Computed values

With PET-OMat-S (machine-learned potential), we obtain for Pd2Co3Pt2Ni in I-4m2, #119 a heat of formation of -0.02 eV atom⁻¹. With DFT-LDA, we obtain for WIrCoCu in F-43m, #216 an average Fermi velocity of 2.388 10⁵ m/s and a spin polarization around the Fermi energy of 16.59 %. Calculations on AlBSb2 in R3m, #160 with MS2 yield a computed energy band gap of 0.16 eV. Calculations on Mg3HgSe4 in Pmm2, #25 with HSE06 hybrid DFT (remark: doubtful: it includes the strain energy of another functional's geometry) yield a heat of formation of -1.14 eV atom⁻¹. With DD-r²SCANH, we obtain for Ga7AlSe5S3 in P3m1 (at 3 GPa) a computed energy band gap of 1.92 eV. Calculations on K2GeBr4 in I4/mmm with PET-MAD-S 1.6 (machine-learned potential) yield an elastic stiffness coefficient c44 of 5.85 GPa, a Hill-averaged Poisson ratio of 0.298, an isotropic aggregate V_P of 3.101 km/s, a transverse elastic wave velocity in the polycrystal of 1.662 km/s and a Debye temperature from elastic constants of 168.9 K. With DFT (PBEsol), we obtain for CuAlTiSe4 in I-4 a Debye temperature from elastic constants of 213.4 K. Calculations on CoPd2IrGe8 in C2, #5 with AM05 yield a density of states N(E) averaged over approximately E_F ± 0.4 eV of 0.321 states/eV per atom.